Computed values

Calculations on an O atom (bonded to 2 In and 2 Zn; 3.85 Å from the defect) at interstitial H (charge +1; as a hydroxyl; nearest metals Ga at 2.4 Å, In at 2.7 Å, Ga at 3.3 Å, Zn at 3.5 Å and Ga at 3.7 Å) in amorphous InGaZnO4 of low density (4.75 g/cm³) with HSE06 on r2SCAN geometries (remark: such values missed their lab check; a learned potential made the glass) yield an electric quadrupole coupling constant C_Q of the O-17 nucleus of -3.79 MHz.